At the DFT-HSE06 level, the (100) surface of CaGa2O4 in P21/c (ending in O over Ca, from the bulk band edges) shows an E_vac − E_CBM of 2.91 eV.
At the DFT-r2SCAN level, GdAlO₃(001) in Imma (terminated by half a layer of O, with O beneath, from the bulk band edges) shows an E_vac − E_CBM of 2.65 eV.
According to DFT-r2SCAN, Cd₃O₂S(010) in Cc (CdO-terminated, with S beneath, from the bulk band edges) has an E_vac − E_CBM of 5.75 eV.
According to DFT-r2SCAN, ZnTa₂N₄(110) in Fd3̄m (terminated by half a layer of Ta, with N beneath, from the bulk band edges) has an E_vac − E_CBM of 3.54 eV.
According to DFT-r2SCAN, the (11-22) surface of SrPdWO6 in P312 (ending in O over 2 O, from the bulk band edges) has an E_vac − E_CBM of 4.92 eV.
According to DFT-r2SCAN, monoclinic WO₃(010) in P2₁/c (terminated by half a layer of O, with half a layer of O and W₂O₃ beneath, from the bulk band edges) has an E_vac − E_CBM of 6.21 eV. In experiments on WO3 (P21/c), the electron affinity is 6.4 eV.
At the DFT-HSE06 level, the (001) surface of breyite (CaSiO₃) (terminated by 2 O, with O beneath, from the bulk band edges) shows an E_vac − E_CBM of 0.72 eV.
At the DFT-HSE06 level, the (110) surface of CaScO(AsO₄) in C2/c (O-terminated, with CaOAs beneath, from the bulk band edges) shows an E_vac − E_CBM of 3.18 eV.
At the DFT-HSE06 level, NbS₃-I(001) (terminated by 2 S, with 2 S and Nb beneath, from the bulk band edges) shows an E_vac − E_CBM of 4.24 eV.
According to DFT-r2SCAN, the (0001) surface of SrTiSi3O9 in P-6c2 (ending in half a plane of SrTi over 3 O, from the bulk band edges) has an E_vac − E_CBM of 0.44 eV.
According to DFT-HSE06, Sr₆Se₅S(010) in C2/m (Sr₂Se₂-terminated, with Sr₂SeS beneath, from the bulk band edges) has an E_vac − E_CBM of 2.16 eV.
According to r2SCAN+rVV10, the (10-11) surface of SrBi2SnS6 in R3 (ending in half a plane of S over Bi, S and S, from the bulk band edges) has an E_vac − E_CBM of 4.51 eV.
According to DFT-HSE06, AuSeO₃(100) in P1̄ (O-terminated, with Se and O beneath, from the bulk band edges) has an E_vac − E_CBM of 4.01 eV.
At the DFT-r2SCAN level, chalcopyrite Ga₀.₅Al₀.₅As(102) (GaAlAs₂-terminated, with GaAlAs₂ beneath, from the bulk band edges) shows an E_vac − E_CBM of 3.59 eV.
According to r2SCAN+U, Sr₂VO(PO₄)₂(101̄) in Cc (terminated by 2 O, with O beneath, from the bulk band edges) has an E_vac − E_CBM of 4.53 eV.
At the r2SCAN+U level, brownmillerite-type Ca₂MnFeO₅(001) (terminated by 2 O, with O beneath, from the bulk band edges) shows an E_vac − E_CBM of 4.14 eV.
According to DFT-HSE06, BaLaAgSe₂S(001) in Cmcm (terminated by half a layer of BaAgS, with Se beneath, from the bulk band edges) has an E_vac − E_CBM of 2.76 eV.
According to DFT-HSE06, the (111) surface of BaSrCa2Te4 in P2/m (ending in BaSrCa2Te4 over BaSrCa2Te4, from the bulk band edges) has an E_vac − E_CBM of 2.55 eV.
At the r2SCAN+rVV10 level, Sb₂Se₃(010) in P2₁/c (Se-terminated, with Se and 2 Sb beneath, from the bulk band edges) shows an E_vac − E_CBM of 4.20 eV. As measured, Sb2Se3 (Pnma) has an electron affinity of 4.15 eV.
At the DFT-r2SCAN level, the (001) surface of Ag2Te4O11 in P-1 (ending in Ag over half a plane of Te and O, from the bulk band edges) shows an E_vac − E_CBM of 3.13 eV.
At the DFT-HSE06 level, ordered Cd₀.₈₇₅Zn₀.₁₂₅Te(210) in F4̄3m (terminated by Te (out of 3 Te), with Te beneath, from the bulk band edges) shows an E_vac − E_CBM of 4.52 eV.
At the r2SCAN+U level, MnCrGeO₆(100) in P4₂nm (terminated by 3 O, with MnCrGe beneath, from the bulk band edges) shows an E_vac − E_CBM of 7.17 eV.
At the DFT-r2SCAN level, Te₂O₅(102) in P2₁ (terminated by O (out of TeO), with Te (out of TeO), O (out of 3 O), O (out of TeO), Te (out of TeO), 2 O (out of 3 O), O (out of TeO), Te (out of TeO) and 3 O beneath, from the bulk band edges) shows an E_vac − E_CBM of 5.30 eV.
According to DFT-HSE06, the (10-11) surface of Cu6Zn3As4S12 in R3 (ending in Zn (out of ZnS) over S (out of AsS) and Cu, from the bulk band edges) has an E_vac − E_CBM of 3.85 eV.